Al2O3: the α-Al2O3(0001) surface with 1 O and 3 H added, structure 4775a2 was studied in PBEsol, where its energy from the start equals -0.99 eV.
Within PBEsol, Si(001) with 1 added N and 3 added O (configuration 85190f) is found to have an energy from the start of -0.01 eV.
Within DFT-r2SCAN, HfO2: polar orthorhombic HfO2 with 1 Sr and 2 H added, and 1 Hf and 1 O removed, in charge state +1, structure 4bd2af is found to have an energy from the start of -0.40 eV.
Within PBEsol, GaN: GaN with 2 C added and 1 N removed, structure e9518c is found to have an energy from the start of -0.09 eV.
Within PBEsol, MgO: MgO with 1 B, 1 C and 1 H added, and 1 O removed, in charge state +2, structure eac35e is found to have an energy from the start of -2.12 eV.